Relaxed structures from a DFT study of interstitial H near the interface of SiO2 on Si(001)

They can include metastable forms and reference structures, such as a clean host or a free molecule. Learned potentials proposed many of the starting structures, and made any amorphous part.

A periodic cell (H7O86Si166, charge +1), relaxed in r2SCAN:
259
Lattice="12.1738 0 0 0 12.1738 0 -0.3008 0.1299 29.8115" pbc="T T T"
O 0.981 8.325 0.002
O 5.982 6.067 0.102
Si 9.368 11.248 0.107
O 3.816 1.386 0.213
Si 2.475 8.95 0.406
Si 2.265 0.923 0.534
O 10.421 10.079 0.47
Si 4.495 5.55 0.639
Si 11.743 7.674 0.629
Si 7.121 10.564 0.621
Si 5.295 1.919 0.696
Si 11.913 3.906 0.726
Si 7.47 6.615 0.667
Si 9.566 3.278 0.887
O 9.891 0.292 1.022
Si 2.327 10.982 1.677
Si 3.526 7.337 1.824
Si 6.118 0.075 1.919
Si 1.119 2.432 1.945
Si 7.209 8.587 1.925
Si 10.913 9.428 1.915
Si 8.42 4.961 2.029
Si 12.11 5.863 1.98
Si 4.828 3.732 2.069
Si 9.666 1.391 2.216
Si 4.177 11.558 3.14
Si 5.332 8.007 3.237
Si 0.517 10.416 3.156
Si 2.922 3.138 3.31
Si 1.771 6.636 3.256
Si 9.044 9.09 3.323
Si 7.807 0.686 3.429
Si 11.586 1.782 3.446
Si 6.649 4.281 3.406
Si 10.253 5.552 3.38
Si 1.124 8.546 4.534
Si 3.546 1.216 4.556
Si 5.994 6.175 4.636
Si 4.752 9.801 4.623
Si 10.877 3.676 4.689
Si 2.365 4.913 4.719
Si 8.442 10.957 4.662
Si -0.049 12.106 4.716
Si 7.205 2.478 4.784
Si 9.652 7.34 4.752
Si 1.779 0.605 6.011
Si 5.33 1.83 6.014
Si 0.52 4.302 6.042
Si 4.202 5.525 6.033
Si 11.521 7.968 6.011
Si 2.928 9.152 5.964
Si 6.593 10.366 6.003
Si 10.26 11.552 6.039
Si 9.065 3.067 6.073
Si 7.8 6.732 6.052
Si 9.666 1.222 7.391
Si 1.138 2.448 7.361
Si 4.772 3.671 7.375
Si 8.425 4.898 7.405
Si 12.095 6.132 7.383
Si 3.562 7.35 7.37
Si 7.198 8.556 7.4
Si 10.873 9.751 7.41
Si 2.353 10.96 7.373
Si 5.982 12.191 7.372
Si 7.82 0.63 8.727
Si 11.49 1.848 8.737
Si 2.95 3.071 8.732
Si 6.596 4.264 8.75
Si 10.264 5.519 8.74
Si 1.746 6.722 8.738
Si 0.525 10.389 8.748
Si 4.167 11.567 8.739
Si 5.381 7.935 8.758
Si 9.033 9.142 8.762
Si -0.086 0.044 10.113
Si 3.553 1.239 10.083
Si 7.23 2.45 10.105
Si 10.885 3.685 10.093
Si 2.36 4.893 10.101
Si 5.979 6.087 10.119
Si 9.62 7.3 10.123
Si 1.113 8.543 10.083
Si 4.779 9.762 10.109
Si 8.427 10.99 10.098
Si 5.389 1.826 11.433
Si 11.458 7.932 11.441
Si 2.937 9.14 11.43
Si 1.74 0.644 11.475
Si 9.057 3.095 11.46
Si 0.553 4.27 11.46
Si 4.16 5.486 11.503
Si 7.8 6.673 11.5
Si 6.601 10.389 11.46
Si 10.249 11.616 11.456
Si 9.671 1.29 12.817
Si 4.809 3.627 12.822
Si -0.084 6.094 12.782
Si 3.53 7.345 12.828
Si 7.178 8.54 12.786
Si 10.821 9.759 12.774
Si 2.326 10.952 12.776
Si 5.989 12.214 12.83
Si 1.152 2.469 12.879
Si 8.429 4.857 12.908
Si 8.977 9.187 14.126
Si 0.491 10.321 14.096
Si 4.138 11.534 14.14
Si 7.823 0.741 14.158
Si 11.478 1.885 14.225
Si 3.074 2.923 14.246
Si 10.324 5.512 14.194
Si 1.696 6.738 14.19
Si 5.35 7.992 14.162
Si 6.571 4.187 14.27
Si 2.237 4.773 15.375
Si 5.992 6.156 15.435
Si 8.368 11.063 15.432
Si -0.112 12.141 15.443
Si 9.704 7.4 15.462
Si 10.848 3.693 15.634
Si 1.041 8.541 15.571
Si 4.78 9.777 15.577
Si 3.581 1.061 15.659
Si 7.129 2.369 15.757
H 3.121 5.36 16.709
Si 7.925 6.589 16.675
Si 10.264 11.428 16.741
Si 1.757 0.077 16.84
Si 2.834 9.332 16.829
Si 6.459 10.931 16.79
Si 8.836 3.544 16.916
Si 0.582 4.279 16.936
Si 11.245 8.456 16.904
Si 5.533 1.034 17.021
O 8.233 5.055 17.158
Si 4.606 5.672 17.227
O 10.718 9.946 17.277
O 2.309 10.79 17.339
O 0.438 5.748 17.618
H 4.91 4.356 17.848
H 10.013 0.142 17.907
O 7.733 7.597 17.939
O 1.058 3.299 18.139
O 3.075 8.393 18.171
O 6.957 10.192 18.183
O 1.268 0.724 18.251
O 9.209 3.1 18.446
O 11.375 7.827 18.402
Si 4.203 7.408 18.793
O 10.378 5.453 18.939
Si 11.727 6.326 18.851
Si 7.061 8.73 18.871
Si 1.592 2.076 19.058
O 5.535 8.252 19.135
Si 4.612 1.337 19.227
O 3.204 2.19 19.232
Si 9.667 4.159 19.601
O 4.329 12.013 19.819
O 5.627 2.139 20.201
O 0.41 6.3 20.196
O 3.719 6.774 20.216
O 7.934 8.838 20.215
O 8.404 4.68 20.432
O 0.799 2.02 20.462
O 10.772 3.445 20.497
H 2.138 11.009 20.615
O 6.063 5.74 20.808
O 10.608 0.905 21.139
O 8.015 1.493 21.07
O 8.75 11.173 21.131
Si 3.469 11.39 21.08
Si 11.547 2.231 21.201
H 2.412 7.957 21.159
Si 6.566 2.041 21.52
Si 7.275 4.947 21.535
Si 4.721 6.374 21.462
Si 8.165 9.728 21.554
Si 9.129 0.471 21.655
Si 0.524 6.935 21.681
O 4.212 10.097 21.707
O 1.67 8.067 21.762
O 6.739 3.534 22.119
O 11.293 7.622 22.063
O 3.367 0.367 22.214
O 5.1 7.713 22.26
O 6.739 9.847 22.291
O 4.011 5.253 22.366
O 5.883 1.083 22.642
O 9.216 9.072 22.563
Si 5.263 9.283 22.616
O 11.784 2.684 22.732
O 0.801 5.676 22.656
O 7.778 5.864 22.769
Si 4.359 1.143 23.225
O 3.923 2.692 23.185
O 9.963 4.587 23.209
Si 10.401 8.238 23.25
O 9.035 0.565 23.267
Si 3.882 4.231 23.621
Si 10.998 3.533 23.869
Si 8.949 5.664 23.874
O 9.731 7.049 24.131
Si 1.084 5.312 24.199
O 11.324 9.136 24.236
O 5.025 9.461 24.213
O 2.453 4.486 24.314
O 11.308 0.249 24.455
Si 9.859 0.947 24.597
O 4.268 0.453 24.691
O 5.05 4.519 24.709
O 10.103 2.535 24.764
O -0.099 4.348 24.756
O 1.16 6.676 25.042
O 1.715 12.004 24.958
O 4.821 7.067 25.135
O 8.367 5.112 25.265
Si 5.459 8.516 25.465
O 7.085 8.486 25.608
Si 0.236 12.169 25.599
Si 11.202 9.386 25.844
Si 3.101 12.28 25.765
O 9.071 0.446 25.891
Si 4.95 5.639 25.877
O 9.607 9.436 26.092
O -0.226 10.764 26.297
Si 1.133 7.384 26.494
O 2.283 8.522 26.512
O 0.326 1.331 26.553
Si 8.094 9.266 26.619
O 2.923 1.401 26.733
O 11.882 8.148 26.655
O 3.323 11.008 26.732
Si 7.745 5.078 26.75
O 3.672 5.282 26.775
O 6.281 5.761 26.773
O 7.466 10.749 26.811
O 4.841 8.982 26.891
O 7.451 3.556 27.186
Si 8.282 12.097 27.178
Si 3.342 9.484 27.263
Si 1.566 1.935 27.452
O 1.757 3.556 27.611
O 1.381 6.214 27.607
O 7.266 1.033 27.746
Si 2.476 5.014 27.819
O 8.743 5.872 27.755
O 8.193 8.476 28.024
Si 7.282 2.511 28.398
O 9.328 11.737 28.358
Si 8.751 7.149 28.787
O 1.273 1.216 28.878
O 3.037 9.388 28.852
H -0.158 4.275 29.129
O 5.892 2.607 29.24
H 6.031 10.478 29.191
O 8.562 2.784 29.343
O 3.161 5.149 29.283
O 10.281 7.412 29.321

A periodic cell (H7O86Si166, net moment 1 μB), relaxed in r2SCAN:
259
Lattice="12.1738 0 0 0 12.1738 0 -0.3008 0.1299 29.8115" pbc="T T T"
O 0.974 8.321 0.002
O 5.977 6.063 0.102
Si 9.365 11.245 0.11
O 3.815 1.383 0.212
Si 2.469 8.943 0.406
Si 2.264 0.918 0.539
O 10.423 10.082 0.475
Si 4.49 5.545 0.641
Si 11.735 7.672 0.633
Si 7.12 10.561 0.626
Si 5.293 1.916 0.699
Si 11.912 3.903 0.73
Si 7.465 6.611 0.671
Si 9.565 3.277 0.892
O 9.885 0.297 1.015
Si 2.327 10.976 1.68
Si 3.523 7.334 1.826
Si 6.118 0.073 1.923
Si 1.119 2.429 1.948
Si 7.207 8.583 1.93
Si 10.912 9.427 1.921
Si 8.418 4.959 2.034
Si 12.107 5.862 1.983
Si 4.826 3.73 2.072
Si 9.666 1.389 2.219
Si 4.176 11.556 3.146
Si 5.33 8.005 3.241
Si 0.518 10.413 3.163
Si 2.921 3.136 3.315
Si 1.768 6.636 3.26
Si 9.043 9.088 3.328
Si 7.807 0.684 3.433
Si 11.585 1.779 3.449
Si 6.647 4.279 3.411
Si 10.251 5.55 3.386
Si 1.126 8.545 4.543
Si 3.546 1.216 4.562
Si 5.994 6.175 4.642
Si 4.752 9.8 4.628
Si 10.878 3.675 4.694
Si 2.366 4.913 4.724
Si 8.442 10.956 4.668
Si -0.047 12.105 4.722
Si 7.206 2.477 4.788
Si 9.653 7.339 4.758
Si 1.78 0.606 6.019
Si 5.332 1.832 6.021
Si 0.521 4.303 6.048
Si 4.203 5.526 6.04
Si 11.522 7.967 6.019
Si 2.93 9.153 5.973
Si 6.593 10.366 6.011
Si 10.261 11.552 6.044
Si 9.065 3.069 6.079
Si 7.801 6.733 6.059
Si 9.666 1.222 7.395
Si 1.142 2.452 7.37
Si 4.776 3.674 7.382
Si 8.427 4.901 7.412
Si -0.075 6.132 7.392
Si 3.565 7.351 7.379
Si 7.2 8.557 7.408
Si 10.877 9.752 7.417
Si 2.357 10.963 7.382
Si 5.983 12.192 7.379
Si 7.819 0.638 8.733
Si 11.489 1.85 8.74
Si 2.956 3.076 8.741
Si 10.266 5.519 8.749
Si 1.751 6.723 8.749
Si 6.598 4.272 8.759
Si 5.385 7.937 8.771
Si 9.037 9.143 8.768
Si 0.528 10.391 8.758
Si 4.17 11.571 8.751
Si -0.077 0.051 10.117
Si 3.561 1.245 10.096
Si 7.229 2.459 10.114
Si 10.887 3.683 10.102
Si 2.37 4.896 10.114
Si 5.98 6.091 10.138
Si 9.626 7.304 10.13
Si 1.12 8.546 10.093
Si 4.781 9.764 10.122
Si 8.429 10.995 10.098
Si 5.39 1.849 11.45
Si 11.468 7.924 11.448
Si 2.943 9.134 11.448
Si 1.743 0.659 11.484
Si 9.055 3.102 11.472
Si 0.559 4.261 11.461
Si 4.163 5.494 11.53
Si 7.808 6.679 11.511
Si 6.608 10.396 11.465
Si 10.252 11.627 11.453
Si 9.675 1.294 12.826
Si -0.059 6.085 12.781
Si 7.179 8.548 12.795
Si 10.822 9.763 12.762
Si 2.334 10.961 12.773
Si 5.998 12.227 12.828
Si 1.183 2.48 12.896
Si 4.798 3.635 12.862
Si 8.429 4.864 12.926
Si 3.524 7.348 12.867
Si 8.987 9.202 14.125
Si 0.489 10.337 14.085
Si 4.147 11.562 14.132
Si 7.827 0.748 14.173
Si 11.491 1.901 14.214
Si 10.347 5.506 14.182
Si 1.703 6.666 14.222
Si 5.367 7.988 14.184
Si 3.043 3.002 14.303
Si 6.563 4.233 14.297
Si 9.725 7.402 15.432
Si -0.099 12.158 15.43
Si 5.963 6.175 15.514
Si 1.012 8.516 15.518
Si 8.376 11.068 15.453
Si 3.591 1.087 15.647
Si 10.917 3.713 15.637
Si 2.493 4.892 15.603
Si 4.794 9.811 15.558
Si 7.147 2.397 15.759
H 2.859 7.806 16.089
Si 7.946 6.595 16.662
Si 10.289 11.437 16.736
Si 2.911 9.279 16.849
Si 6.454 10.935 16.8
Si 1.782 12.226 16.816
Si 8.889 3.557 16.897
Si 0.679 4.303 16.928
Si 11.249 8.457 16.909
Si 5.543 1.051 17.016
Si 4.263 5.634 17.034
O 8.298 5.07 17.145
O 10.749 9.956 17.274
O 2.271 10.736 17.28
O 0.414 5.751 17.628
H 4.746 4.408 17.749
H 10.044 0.146 17.908
O 7.865 7.637 17.915
O 1.303 0.702 18.234
O 1.029 3.29 18.163
O 6.88 10.155 18.196
O 3.102 8.532 18.319
O 9.238 3.103 18.434
O 11.361 7.83 18.408
Si 4.138 7.335 18.716
Si 7.044 8.672 18.837
Si 11.722 6.329 18.86
Si 1.591 2.06 19.046
O 10.373 5.469 19.006
O 5.568 8.046 19.017
Si 4.612 1.347 19.216
O 3.199 2.189 19.245
Si 9.675 4.144 19.608
O 4.334 12.018 19.807
O 5.62 2.137 20.212
O 0.434 6.319 20.191
O 3.715 6.713 20.179
O 7.864 8.81 20.219
O 0.792 1.966 20.452
O 10.773 3.413 20.503
O 8.403 4.626 20.452
H 2.144 10.992 20.592
O 6.069 5.704 20.817
O 10.597 0.869 21.142
O 8.005 1.466 21.074
H 2.413 7.972 21.124
O 8.729 11.142 21.129
Si 3.474 11.379 21.054
Si 11.546 2.192 21.191
Si 4.712 6.346 21.423
Si 6.559 2.022 21.524
Si 7.273 4.914 21.545
Si 8.14 9.695 21.545
Si 9.115 0.439 21.65
Si 0.552 6.924 21.681
O 4.226 10.089 21.681
O 1.722 8.028 21.793
O 6.74 3.505 22.146
O 11.326 7.622 22.071
O 3.358 0.341 22.207
O 5.084 7.691 22.226
O 6.739 9.817 22.329
O 4.01 5.234 22.356
O 9.216 9.033 22.532
O 5.874 1.059 22.644
Si 5.251 9.255 22.599
O 11.786 2.644 22.726
O 0.799 5.651 22.65
O 7.783 5.836 22.777
Si 4.347 1.12 23.214
O 3.911 2.671 23.184
O 9.978 4.569 23.205
Si 10.404 8.225 23.237
O 9.026 0.531 23.266
Si 3.884 4.215 23.606
Si 11.005 3.503 23.856
Si 8.962 5.644 23.87
O 9.743 7.032 24.122
Si 1.085 5.288 24.19
O 11.305 9.136 24.234
O 4.99 9.429 24.198
O 2.462 4.478 24.316
O 11.296 0.226 24.462
Si 9.847 0.926 24.591
O 4.254 0.434 24.686
O -0.089 4.311 24.747
O 5.052 4.494 24.701
O 10.098 2.514 24.752
O 1.144 6.654 25.035
O 1.7 11.986 24.961
O 4.811 7.043 25.132
O 8.393 5.097 25.271
Si 5.44 8.498 25.451
O 7.068 8.482 25.6
Si 0.224 12.151 25.606
Si 11.187 9.371 25.842
Si 3.09 12.265 25.76
O 9.059 0.438 25.892
Si 4.952 5.614 25.868
O 9.593 9.421 26.096
O -0.238 10.746 26.306
Si 1.122 7.366 26.483
O 2.267 8.511 26.503
O 0.317 1.314 26.56
O 11.87 8.128 26.646
Si 8.077 9.254 26.616
O 2.914 1.385 26.729
Si 7.753 5.064 26.746
O 3.312 10.995 26.731
O 3.681 5.255 26.779
O 6.288 5.744 26.757
O 7.456 10.74 26.814
O 4.825 8.964 26.88
O 7.455 3.542 27.184
Si 8.275 12.086 27.18
Si 3.329 9.468 27.256
Si 1.561 1.921 27.453
O 1.755 3.542 27.612
O 1.384 6.199 27.598
O 7.264 1.024 27.755
Si 2.478 5 27.817
O 8.739 5.861 27.762
O 8.173 8.459 28.018
Si 7.282 2.504 28.402
O 9.324 11.724 28.357
Si 8.742 7.142 28.79
O 3.026 9.373 28.846
O 1.272 1.204 28.88
H -0.16 4.272 29.133
O 5.89 2.604 29.241
H 6.032 10.475 29.194
O 8.56 2.782 29.347
O 3.157 5.144 29.283
O 10.271 7.415 29.322

A periodic cell (H7O86Si166, net moment 1 μB), relaxed in r2SCAN:
259
Lattice="12.1738 0 0 0 12.1738 0 -0.3008 0.1299 29.8115" pbc="T T T"
O 5.976 6.061 0.091
Si 9.356 11.242 0.106
O 3.807 1.381 0.201
Si 2.469 8.95 0.4
Si 2.255 0.918 0.526
O 10.409 10.07 0.459
Si 4.489 5.545 0.632
Si 11.741 7.669 0.624
Si 7.11 10.557 0.614
Si 5.284 1.914 0.689
Si 11.902 3.898 0.717
Si 7.463 6.609 0.662
Si 9.555 3.268 0.881
O 9.882 0.281 1.023
Si 2.315 10.978 1.672
Si 3.517 7.331 1.813
Si 6.106 0.068 1.91
Si 1.106 2.423 1.936
Si 7.197 8.58 1.918
Si 10.903 9.421 1.906
Si 8.407 4.95 2.021
Si 12.1 5.855 1.971
Si 4.815 3.726 2.062
Si 9.654 1.384 2.215
Si 0.504 10.409 3.149
Si 4.166 11.55 3.134
Si 1.761 6.627 3.246
Si 5.32 7.998 3.229
Si 2.909 3.128 3.304
Si 9.033 9.08 3.314
Si 7.792 0.677 3.423
Si 11.574 1.773 3.441
Si 6.636 4.271 3.4
Si 10.24 5.539 3.37
Si 3.534 1.206 4.55
Si 1.11 8.535 4.524
Si 5.977 6.165 4.63
Si 4.737 9.79 4.614
Si 10.862 3.665 4.683
Si 2.35 4.903 4.712
Si 9.634 7.325 4.74
Si 8.428 10.946 4.653
Si 12.111 12.096 4.71
Si 7.188 2.467 4.779
Si 1.767 0.59 6.002
Si 5.314 1.819 6.013
Si 0.504 4.29 6.036
Si 4.185 5.513 6.028
Si 7.783 6.721 6.044
Si 11.504 7.951 5.995
Si 2.913 9.138 5.955
Si 6.579 10.353 5.995
Si 10.245 11.54 6.031
Si 9.048 3.055 6.067
Si 9.648 1.208 7.384
Si 1.124 2.432 7.35
Si 4.75 3.659 7.373
Si 8.403 4.887 7.396
Si 12.078 6.121 7.374
Si 3.544 7.337 7.365
Si 7.181 8.544 7.394
Si 10.852 9.73 7.393
Si 2.336 10.942 7.365
Si 5.966 12.174 7.367
Si 7.802 0.613 8.725
Si 11.477 1.828 8.723
Si 2.926 3.059 8.731
Si 6.575 4.253 8.743
Si 10.242 5.51 8.726
Si 1.728 6.706 8.733
Si 0.502 10.356 8.729
Si 4.15 11.548 8.732
Si 5.364 7.922 8.754
Si 9.016 9.129 8.754
Si 3.528 1.217 10.073
Si 7.204 2.436 10.095
Si 10.877 3.675 10.066
Si 2.335 4.881 10.104
Si 5.957 6.074 10.116
Si 9.603 7.291 10.116
Si 1.094 8.523 10.081
Si 4.757 9.744 10.109
Si 8.405 10.97 10.098
Si 12.058 12.176 10.085
Si 1.701 0.6 11.438
Si 5.358 1.816 11.424
Si 9.052 3.081 11.421
Si 11.442 7.905 11.442
Si 2.918 9.113 11.433
Si 0.517 4.264 11.459
Si 4.14 5.471 11.503
Si 7.784 6.66 11.491
Si 6.578 10.367 11.464
Si 10.231 11.592 11.455
Si 9.649 1.285 12.791
Si 1.111 2.417 12.812
Si 4.77 3.607 12.823
Si -0.096 6.091 12.813
Si 3.496 7.321 12.842
Si 7.144 8.513 12.796
Si 10.806 9.73 12.777
Si 2.305 10.929 12.767
Si 5.96 12.203 12.822
Si 8.44 4.835 12.868
Si 7.802 0.752 14.131
Si 8.95 9.164 14.123
Si 0.478 10.297 14.102
Si 4.113 11.52 14.141
Si 11.446 1.894 14.197
Si 2.965 2.924 14.176
Si 6.585 4.185 14.213
Si 10.29 5.514 14.211
Si 1.689 6.688 14.229
Si 5.321 7.943 14.183
Si 5.958 6.083 15.44
Si 8.352 11.068 15.383
Si -0.141 12.147 15.402
Si 2.364 4.77 15.456
Si 9.624 7.389 15.507
Si 3.549 1.096 15.603
Si 10.862 3.703 15.646
Si 1.036 8.521 15.592
Si 4.76 9.758 15.583
Si 7.119 2.388 15.735
Si 4.374 4.842 16.558
Si 7.823 6.568 16.734
Si 10.24 11.431 16.705
Si 1.725 0.133 16.789
Si 6.457 10.942 16.753
Si 8.836 3.549 16.915
Si 0.632 4.308 16.921
Si 11.215 8.458 16.896
Si 2.808 9.38 16.863
Si 5.505 1.046 16.97
O 8.219 5.05 17.207
O 10.691 9.954 17.256
O 2.275 10.855 17.301
O 0.411 5.784 17.584
H 9.98 0.15 17.866
H 4.724 6.753 17.897
H 4.453 4.522 18.008
O 7.534 7.561 18.002
O 7.048 10.229 18.13
O 1.216 0.789 18.193
O 1.047 3.369 18.192
O 3.072 8.582 18.288
O 9.221 3.095 18.447
O 11.345 7.847 18.406
Si 11.716 6.342 18.829
O 10.371 5.466 18.941
Si 4.268 7.693 18.918
Si 7.069 8.813 18.913
Si 1.577 2.104 19.044
Si 4.608 1.333 19.191
O 3.19 2.164 19.229
O 5.535 8.58 19.396
Si 9.668 4.166 19.592
O 4.354 12.01 19.815
O 5.626 2.142 20.164
O 0.401 6.315 20.179
O 8.047 8.898 20.191
O 3.747 6.9 20.25
O 8.404 4.683 20.429
O 0.8 2.022 20.461
O 10.772 3.47 20.51
H 2.156 11.008 20.598
O 6.079 5.804 20.807
O 8.014 1.532 21.068
Si 3.48 11.402 21.069
O 10.61 0.936 21.158
Si 11.557 2.257 21.202
H 2.408 7.955 21.17
O 8.766 11.216 21.167
Si 6.551 2.067 21.489
Si 7.271 4.97 21.517
Si 4.737 6.426 21.469
Si 8.197 9.76 21.555
Si 9.128 0.522 21.667
Si 0.511 6.952 21.658
O 1.65 8.088 21.75
O 4.207 10.124 21.751
O 6.7 3.564 22.087
O 11.278 7.633 22.053
O 3.356 0.395 22.191
O 4.015 5.276 22.334
O 5.116 7.727 22.33
O 6.751 9.856 22.259
O 5.874 1.109 22.618
O 0.793 5.697 22.642
O 9.222 9.106 22.597
Si 5.282 9.307 22.626
O 11.803 2.703 22.737
O 7.785 5.864 22.767
Si 4.35 1.165 23.2
O 3.917 2.716 23.176
O 9.972 4.591 23.217
O 9.024 0.636 23.279
Si 10.404 8.246 23.253
Si 3.889 4.26 23.591
Si 11.02 3.55 23.875
Si 8.953 5.667 23.871
O 9.733 7.054 24.132
Si 1.092 5.342 24.18
O 11.34 9.13 24.241
O 5.068 9.5 24.23
O 2.466 4.523 24.294
O 11.299 0.248 24.451
Si 9.865 0.976 24.606
O 4.262 0.471 24.668
O 5.058 4.553 24.679
O 10.143 2.556 24.794
O -0.081 4.377 24.756
O 1.713 12.01 24.943
O 1.17 6.704 25.027
O 4.808 7.096 25.152
O 8.37 5.113 25.262
Si 5.471 8.536 25.474
O 7.097 8.478 25.621
Si 0.236 12.173 25.587
Si 3.102 0.116 25.745
Si 11.213 9.388 25.845
O 9.078 0.469 25.899
Si 4.949 5.655 25.863
O 9.619 9.436 26.097
O -0.218 10.769 26.294
O 0.325 1.335 26.541
Si 1.147 7.394 26.486
O 2.298 8.53 26.509
Si 8.106 9.268 26.622
O 2.921 1.407 26.718
Si 7.742 5.082 26.743
O 11.896 8.156 26.662
O 3.325 11.02 26.714
O 3.678 5.269 26.762
O 6.28 5.768 26.761
O 7.476 10.753 26.796
O 4.854 9.006 26.902
O 7.442 3.561 27.184
Si 8.28 12.105 27.174
Si 3.35 9.5 27.26
Si 1.565 1.936 27.441
O 1.754 3.556 27.601
O 1.392 6.216 27.59
O 7.253 1.035 27.733
O 8.737 5.879 27.749
Si 2.48 5.011 27.805
O 8.199 8.486 28.032
Si 7.271 2.511 28.391
O 9.319 11.744 28.359
Si 8.748 7.15 28.788
O 3.031 9.406 28.847
O 1.27 1.212 28.864
H -0.171 4.264 29.119
O 5.882 2.606 29.233
H 6.028 10.473 29.178
O 8.554 2.772 29.334
O 3.161 5.145 29.269
O 10.281 7.405 29.313
O 0.677 8.451 29.804
